Simulation summary

Pd₃Te₂Se₂ (Cm, monoclinic)
functional: vdW-DF-cx
remark: doubtful: it includes the strain energy of another functional's geometry
E_mix (ref. Pd₃Te₄ and Pd₃Se₄, both R3̄m): -0.301 meV/atom

InAs (P42/mnm), (001) surface, 10.8 Å film
functional: WC
VBM depth below vacuum: 4.8 eV
observed: InAs (F-43m): ionisation energy 5.3 eV (photoemission threshold)

titanium oxide Ti₈O₁₅ (P1̄, triclinic), F on the O site (site 14 of 15), 1 in every 30 substituted
functional: MS0
density of electronic states g(E) within roughly 0.4 eV on either side of the Fermi level: 0.322 states/eV per atom
DOS spin polarization near EF: 56.97 %
net μ_spin per cell: 5 μ_B
highest spin moment of any atom: 0.627 μ_B

AgIn4Bi (Pm)
functional: LDA (VWN)
density of electronic states g(E) within roughly 0.4 eV on either side of the Fermi level: 0.417 states/eV per atom

calcium rhodium platinum silicide Ca₂RhPt₃Si₄ (C222, orthorhombic), Hf on the Ca site, 1 in every 6 substituted
functional: AM05
remark: doubtful: it includes the strain energy of another functional's geometry
substitution energy: 0.5 eV

Ir-Pt compound Ir₃Pt (R3̄m, rhombohedral), (112̄0)-oriented surface, thickness t = 4.1 Å
functional: DFT (r2SCAN)
workfunction: 4.9 eV

barium phosphide BaP₃ (C2/m, monoclinic)
functional: DFT (r2SCAN)
Voigt–Reuss–Hill shear modulus: 25.59 GPa
isotropic Young's modulus in the Voigt–Reuss–Hill (VRH) scheme: 64.74 GPa
νH: 0.265
longitudinal wave speed cL in a polycrystal: 4.570 km s⁻¹
isotropic aggregate VS: 2.584 km s⁻¹
Debye temperature from elastic constants: 292.9 K

lanthanum zinc arsenide LaZnAs₂ (P4/nmm, tetragonal), (100)-oriented surface, thickness t = 8.1 Å
functional: DFT-PBEsol
density of electronic states g(E) within roughly 0.2 eV on either side of the Fermi level: 0.216 states/eV per atom

rubidium palladium iodide Rb₂PdI₆ (Fm3̄m, cubic), (111)-oriented surface, thickness t = 6.4 Å
functional: BLYP
VBM depth below vacuum: 5.5 eV

Ni-Ag-Al compound Ni₃AgAl₄ (P4/mmm, tetragonal)
functional: DFT (r2SCAN)
density of electronic states g(E) within roughly 0.2 eV on either side of the Fermi level: 0.317 states/eV per atom

Sc₂ZrCoCu₂Al₃ (Amm2, orthorhombic)
functional: DFT (r2SCAN)
calculated bandgap energy: 0.0 eV

Hf₂SnS₅Se, neutral antisite Se on the S sublattice (site 2 of 5) in a sheet, 27 atoms/cell
functional: DFT (LDA)
calculated max. energy gap near EF: 0.691 eV
calculated highest occupied to lowest unoccupied eigenvalue gap: 0.691 eV

Ti-Ni compound TiNi₈ (I4/mmm, tetragonal)
functional: EAM (force field)
single-crystal elastic constant C44: 111.1 GPa
νH: 0.303
longitudinal wave speed cL in a polycrystal: 5.690 km s⁻¹
isotropic aggregate VS: 3.027 km s⁻¹
Debye temperature from elastic constants: 447.0 K

A15 Nb3Si (Pm-3n), Ru substituting for Nb, 1 in 24
functional: SG4
density of electronic states g(E) within roughly 0.4 eV on either side of the Fermi level: 0.963 states/eV per atom

Ag₃PSe₄ (Pmn2₁, orthorhombic), Ga on the P site, 1 in every 4 substituted
functional: hybrid DFT (HSE06)
calculated max. energy gap near EF: 1.241 eV
calculated highest occupied to lowest unoccupied eigenvalue gap: 0.000 eV

strontium rhodium germanide Sr₂Rh₅Ge₄ (Fmmm, orthorhombic), Sb on the Ge site, 1 in every 12 substituted
functional: r2SCAN+SOC
density of electronic states g(E) within roughly 0.4 eV on either side of the Fermi level: 0.362 states/eV per atom